DFT results

Within r²SCAN, NaMg4TlGa2 [I4/mcm, #140] is found to have a magnetization M of 0.00 Bohr magnetons per atom. Sc3Be8Si2P6 [P-3m1, #164] was studied in r²SCAN, where its enthalpy of formation equals -0.57 eV atom⁻¹.